When monoclinic I6LiTa (C2/m) is calculated with HSE06+D3, the ρ_calc is 5.125 g/cc, the nearest-neighbor distance averaged over all atoms is 2.751 Å, the unit cell dimension a is 7.304 Å, the lattice parameter b is 12.64 Å, the unit cell dimension c is 7.263 Å and the cell angle beta (conventional cell) is 113.4 degrees. We ran PBEsol on orthorhombic ordered Ge0.5Sn0.25Si0.25O2 (Pmmm) (-1% strain applied along the [001] axis) and found that its harmonic average of the effective mass of holes over crystal directions is 1.397 mₑ, its E_strain is 1.489 meV atom⁻¹ and its longitudinal stress in uniaxial tension (+) or compression (−) is -4.560 GPa. We ran r²SCAN on hexagonal PtRh5 (P-62m) and found that its volume per atom is 14.0 Å³/atom. We ran r²SCAN on tetragonal FeNi4Pd4 (I4/mmm) (biaxial ε∥ = -3%, (110) plane) and found that its volume per atom is 12.5 Å³/atom. When tetragonal ordered AlP0.4As0.6 (I-4m2) (under an applied pressure of 4 GPa) is calculated with mBJ, the onset energy of strong light absorption (abs. coeff. 10/μm) is 3.952 eV, the 589 nm reflectivity is 24.01 %, the 589 nm refractive index is 2.922, the imaginary part of the refractive index at 589 nm is 0.000, the 193 nm refractive index is 1.731 and the imaginary part of the refractive index at 193 nm is 3.002. When orthorhombic CdPrRbSe3 (Cmcm) is calculated with HISS, the maximum atom-resolved spin moment is 1.992 μB. We ran rVV10 on monoclinic Mn2NbTe6 (C2/m) (remark: without LO-TO splitting) and found that its highest-frequency Γ mode without LO–TO splitting is 243 cm-1. We ran PET-OMAD-S (machine-learned potential) on rhombohedral AgAlF6 (R-3) (-1% strain applied along the [0001] axis) and found that its volume per atom is 12.1 Å³/atom. We ran optB86b-vdW on tetragonal NiPt2Sn (P4/mmm) and found that its ΔEf is -0.38 eV per atom. When hexagonal molybdenum monocarbide (MoC) (P63/mmc) is calculated with PBEsol, the bulk modulus is 366 GPa. We ran PBEsol on monoclinic Al2N5Sc2Y (C2/m) (remark: doubtful) and found that its me* is 0.36 mₑ. When tetragonal Mg6O2RuS6 (I4/mmm) is calculated with HSE06, the ΔEf is -1.41 eV per atom. We ran rMS-RPBEl on orthorhombic HfReSe4 (Cmmm) and found that its volume per atom is 23.6 Å³/atom. We ran r2SCAN+D3(BJ) on triclinic C4F4S3 (P-1) and found that its lowest optical phonon frequency at Γ (imaginary shown as negative) is 36.78 cm-1, its direction-averaged optical dielectric constant is 2.910 and its long-wavelength refractive index n∞ averaged over polarisation directions is 1.706. When Ni3CuAl2 (P3m1) (-1.2% biaxial strain in the (11-20) plane) is calculated with MACE-MPA-0 (machine-learned potential), the E_strain is 2.926 meV atom⁻¹ and the mean in-plane stress σ∥ (positive = tensile) is -3.227 GPa. We ran r²SCAN on tetragonal C2NbTi (P4/mmm) and found that its ΔEf is -0.90 eV per atom. When tetragonal Ag4HfSc3 (I4/mmm) (I4/mmm-ordered, unlike-pair fraction 50%) is calculated with PET-OMat-S (machine-learned potential), the volume per atom is 20.2 Å³/atom. We ran rMS-RPBEl on orthorhombic Ge2PbSi (Pmm2) (biaxial ε∥ = +0.75%, (001) plane) and found that its electronic DOS in a window of about ±0.2 eV centered on the Fermi energy is 0.079 states/eV per atom. We ran PBEsol on Ta4RuAu (P4/mmm) and found that its calculated band-gap energy is 0.00 eV. When rhombohedral MnS6Y2Zr (R3) (biaxial ε∥ = -0.8%, (10-10) plane) is calculated with r²SCAN, the net magnetization is 0.50 μB/atom. We ran PBEsol on MgTaCo6 (P4/mmm) and found that its volume per atom is 11.7 Å³/atom. We ran SevenNet-l3i5 (machine-learned potential) on cubic MgNi4Ti (F-43m) (fixed MgZrNi4 cell) and found that its Voigt–Reuss–Hill shear modulus is 47.61 GPa, its E_Hill is 125.7 GPa, its C11 is 163.3 GPa, its C12 is 92.74 GPa, its C44 is 58.22 GPa and its Voigt-Reuss-Hill Poisson ratio ν_VRH is 0.320. We ran MACE-MPA-0 (machine-learned potential) on hexagonal CuGa3Ge2Sc3 (P-62m) and found that its C44 is 66.21 GPa, its Voigt-Reuss-Hill Poisson ratio ν_VRH is 0.290, its aggregate compressional wave velocity VP is 5.158 km s⁻¹, its polycrystalline transverse sound velocity is 2.804 km s⁻¹ and its θD from the mean sound velocity is 360.1 K. We ran PBE0 on tetragonal AgCs5O2Te (P4/mmm) and found that its calculated band-gap energy is 2.92 eV. We ran HSE06 on monoclinic CaGa2O6Si (Cc) and found that its calculated band-gap energy is 5.25 eV. We ran r²SCAN on triclinic ordered AgAlSTe0.5Se0.5 (P1) (P1-ordered, unlike-pair fraction 67%) and found that its volume per atom is 24.1 Å³/atom. When Pb3HgS2Se2 (R3m) is calculated with r2SCAN0, the calculated smallest direct gap is 2.450 eV. We ran HSE06 on monoclinic silver niobate (AgNbO3) (C2/m) and found that its calculated band-gap energy is 3.07 eV. When AgNbO3 (phase not stated) is measured, the band gap is 2.9 eV. We ran r²SCAN on HgCoC4N4Se4 (I-4) (+1.6% biaxial strain in the (001) plane) (remark: doubtful: it relaxed to a cell whose proportions differ from the given one's by over 8%) and found that its harmonic average of the effective mass of holes over crystal directions is 2.509 mₑ, its maximum atom-resolved spin moment is 2.484 μB, its E_strain is 0.616 meV atom⁻¹ and its mean in-plane stress σ∥ (positive = tensile) is 0.278 GPa. We ran r²SCAN on orthorhombic Ba2In4IrPt (Amm2) and found that its unit cell dimension a is 8.105 Å, its lattice parameter b is 4.515 Å, its ρ_calc is 8.731 g/cc, its nearest-neighbor distance averaged over all atoms is 2.894 Å and its distance from barium to the furthest atom in its first coordination sphere is 3.754 Å. We ran PBEsol on tetragonal sodium niobate (NaNbO3) (P4mm) (remark: doubtful) and found that its me* is 0.41 mₑ. When orthorhombic C2FeSc (Amm2) (biaxial ε∥ = +0.8%, (001) plane) is calculated with HSE06, the electronic DOS in a window of about ±0.2 eV centered on the Fermi energy is 0.261 states/eV per atom, the spin polarisation in the vicinity of the Fermi level is -44.84 % and the maximum atom-resolved spin moment is 2.085 μB.